Calculated properties

formula; case; theory; remark; oxygen-17 quadrupolar coupling C_Q [MHz]
amorphous InGaZnO4 of low density (5.24 g/cm³); "O atom (bonded to 1 In and 2 Zn; 3.00 Å from the defect) at an O vacancy holding one H (charge +1; as H on metal; the missing O was bonded to 2 Ga and 1 Zn; nearest metals Ga at 1.8 Å, Zn at 2.0 Å, Ga at 2.7 Å, Zn at 3.1 Å and Zn at 3.6 Å)"; LAK on r2SCAN geometries; "such values missed their lab check; a learned potential made the glass"; 4.23